Calculated properties

At the r2SCAN level, YCu4Ag [F-43m] shows an electron-phonon coupling constant λ of 0.355 and an electronic mean free path at T = 300 K of 6.746 nm.

At the r2SCAN level, orthorhombic TaV2Si6 [C222] shows an electron-phonon coupling constant λ of 0.368 and an electronic mean free path at T = 300 K of 5.600 nm.

At the r2SCAN level, Mo4Pt3Rh [Cmm2] shows an electron-phonon coupling constant λ of 0.350 and an electronic mean free path at T = 300 K of 8.861 nm.

At the PBEsol level, orthorhombic W3TiC4 [Amm2] shows an electron-phonon coupling constant λ of 0.645 and an electronic mean free path at T = 300 K of 2.974 nm.

At the r2SCAN level, orthorhombic ZnRuGa [Cmcm] shows an electron-phonon coupling constant λ of 0.566 and an electronic mean free path at T = 300 K of 4.507 nm.

At the r2SCAN level, Zr3B4 [Immm] shows an electron-phonon coupling constant λ of 0.319 and an electronic mean free path at T = 300 K of 7.519 nm.

According to r2SCAN, NbRuIrMo [Pmmm] (on the lattice of NbRuIrCo) has an electron-phonon coupling constant λ of 0.823 and an electronic mean free path at T = 300 K of 4.936 nm.

At the r2SCAN level, orthorhombic IrRu [Pmmn] shows an electron-phonon coupling constant λ of 0.569 and an electronic mean free path at T = 300 K of 6.085 nm.

According to r2SCAN, cubic HfTaAl4 [F-43m] has an electron-phonon coupling constant λ of 0.303 and an electronic mean free path at T = 300 K of 9.382 nm.

According to PBEsol, PtPd2Zn [Pmmm] (on the lattice of PtPd2Al) has an electron-phonon coupling constant λ of 0.443 and an electronic mean free path at T = 300 K of 6.440 nm.

According to r2SCAN, cubic K2NbRuO6 [Fm-3m] has an electron-phonon coupling constant λ of 0.214 and an electronic mean free path at T = 300 K of 6.989 nm.

At the r2SCAN level, fcc platinum shows an electron-phonon coupling constant λ of 0.677 and an electronic mean free path at T = 300 K of 5.120 nm. When Pt (Fm-3m) is measured, the electron–phonon coupling constant is 0.6 (empirical, from tunnelling, Tc and specific heat).

At the r2SCAN level, cubic Mg3Al [Pm-3m] shows an electron-phonon coupling constant λ of 0.348 and an electronic mean free path at T = 300 K of 17.26 nm.

At the r2SCAN level, CuAsS [Pmn21] shows an electron-phonon coupling constant λ of 0.506 and an electronic mean free path at T = 300 K of 6.244 nm.

At the r2SCAN level, orthorhombic ordered MoSi0.5Ge1.5 [Amm2] (remark: doubtful) shows an electron-phonon coupling constant λ of 0.102 and an electronic mean free path at T = 300 K of 27.57 nm.

According to r2SCAN, Ta4GeSi7 [Pmm2] (on the lattice of W4GeSi7) has an electron-phonon coupling constant λ of 0.265 and an electronic mean free path at T = 300 K of 15.45 nm.